Computed values

Ta adatom on free-standing 1L 1H-WS2 with a V_W + 3V_S defect complex of adjacent sites, cut from the upper face, adsorption from the upper side, 77 sheet atoms per supercell; HSE06+rVV10 on r2SCAN+rVV10 geometries; ε_HOMO relative to E_vac on the atom's side -5.69 eV; absolute LUMO level on the vacuum scale, atom side -5.03 eV